Computed values

Q: What does PBEsol+U give for a V_Ti^× center in distrontium titanate (Fmmm, #69) (under -2% of biaxial strain in the (110) plane (on the ordered crystal's own axes), 35-atom cell)?
A: The net spin moment of the cell is 4 μB and the largest spin moment on one atom is 0.651 μB.

Q: What does PBEsol+D3(BJ) give for a V_N^× center in willemite-II trisilicon tetranitride (I-43d, #220) (28-atom cell)?
A: The net spin moment of the cell is 1 μB and the largest spin moment on one atom is 0.201 μB.

Task: estimate the GGA-PBEsol result for B substituting for Ge (site 1 of 2) in SiGe3O8 (Immm) (11.1% B) (remark: doubtful).
Answer: net spin moment of the cell 0.289 μB and largest spin moment on one atom 0.084 μB

Q: What does PBE+D3(BJ) give for a V_Al^× center (4-fold site) in Al2CS (Cm, #8) (under -1.6% of biaxial strain in the (11-20) plane (on the ordered crystal's own axes), 32-atom cell) (remark: doubtful: the moment doesn't fit the electron count, so bands are partly filled on this k-mesh)?
A: The net spin moment of the cell is 1.172 μB and the largest spin moment on one atom is 0.880 μB.